DFT results

Hf2TcAl [P4/mmm]
functional: r²SCAN
cell volume per atom: 17.9 Å³/atom

CdI2-type PtSe$_2$
functional: HSE06+D3
formation energy per atom: -0.46 eV/atom

Cs$_2$PbO$_2$ [P$\bar{1}$, no. 2]
functional: r2SCANh
magnetic moment: 0.00 μB per atom

Y$_2$ReAl$_3$ [R$\bar{3}$m, no. 166]
functional: r²SCAN
cell volume per atom: 19.4 Å³/atom

Ho$_4$PtCu$_3$ [Im$\bar{3}$m, no. 229]
functional: r²SCAN
incompressibility: 92 GPa

SrPbO$_2$ [C2/c, no. 15]
functional: r²SCAN
incompressibility: 65 GPa

Sc$_4$NiPt$_2$ [I4/mmm, no. 139]
functional: GGA-PBEsol
incompressibility: 111 GPa

BeIn$_2$O$_4$ [Pnma, no. 62]
functional: Boltzmann equation in r2SCAN
off-diagonal share of the lattice thermal conductivity at 300 K from r2SCAN Boltzmann transport: 3.11 %
r2SCAN Boltzmann-transport lattice thermal conductivity anisotropy (highest/lowest direction) at 300 K: 1.52
300 K lattice thermal conductivity (LTC) in the lowest-κ direction from r2SCAN Boltzmann transport calculations: 10.43 W/m·K
average phonon broadening relative to mode frequency at 300 K from the BTE with the r2SCAN functional: 1.64 %
average lattice thermal conductivity at 300 K from the Boltzmann transport equation with r2SCAN: 12.73 W/m·K